Computed values

DFT (r2SCAN) gives ordered CoGa0.8Al0.2 [#123] (-1.5% strain applied along the [110] axis) an a of 2.819 Å, a unit cell dimension c of 14.32 Å, a ρ of 8.763 g/cm³, an average nearest-neighbor distance of 2.441 Å, a minimum distance from Co to its nearest neighbors of 2.437 Å and a longest Co bond length in the first coordination shell of 2.472 Å. DFT (PBEsol) predicts that Sc3Fe2RuSi3 [Amm2] has an a of 3.383 Å, a unit cell dimension b of 11.44 Å, a unit cell dimension c of 6.713 Å, a ρ of 5.518 g/cm³, an average nearest-neighbor distance of 2.482 Å and a minimum distance from Sc to its nearest neighbors of 2.616 Å.